Computed values

Crystal	Space group	Method	Calculated direct band gap [eV]
Li3TlP2	I-42d	HSE06	1.36
Rb2PdBi2	Cmcm	HSE06	1.06